First-principles data

Formula & Space group & Functional & Calculated direct gap E$_{g}$,dir [eV] \\
\hline
ordered Sn$_{0.1}$Si$_{0.9}$ & I-4, No. 82 & B1WC & 1.891 \\